Computed values

1. amorphous Sb53Te47: r2SCAN with HSE06's shift (remark: a learned potential made the glass; this method failed a lab check: Tauc gap, between like materials) calculated Tauc gap 0.445 eV
2. amorphous Ge41As21Se38: r2SCAN with HSE06's shift (remark: a learned potential made the glass; this method failed a lab check: Tauc gap, between like materials) calculated Tauc gap 0.897 eV
3. a-La0.64Hf0.3Zr0.06Ox: r2SCAN with HSE06's shift (remark: a learned potential made the glass) calculated Tauc gap 5.265 eV, refractive index at 633 nm 2.083
4. a-Y-Si-O-N (cation ratio Y:Si = 56:44, N/(N+O) = 0.05): r2SCAN with HSE06's shift (remark: a learned potential made the glass) calculated Tauc gap 5.561 eV, refractive index at 633 nm 1.813
5. amorphous Zr45Hf37La18 oxynitride with 37% N: r2SCAN with HSE06's shift (remark: a learned potential made the glass) calculated Tauc gap 3.350 eV, refractive index at 633 nm 2.418
6. a-Ge–Sb–Se (6 at.% Ge, 24 at.% Sb and 70 at.% Se): r2SCAN with HSE06's shift (remark: a learned potential made the glass; this method failed a lab check: Tauc gap, between like materials) calculated Tauc gap 1.390 eV
7. a-In–Ge–As–Te (16 at.% In, 6 at.% Ge, 24 at.% As and 54 at.% Te): r2SCAN with HSE06's shift (remark: a learned potential made the glass; this method failed a lab check: Tauc gap, between like materials) calculated Tauc gap 0.831 eV
8. a-Ge–Te–S (34 at.% Ge, 11 at.% Te and 55 at.% S): r2SCAN with HSE06's shift (remark: a learned potential made the glass; this method failed a lab check: Tauc gap, between like materials) calculated Tauc gap 1.710 eV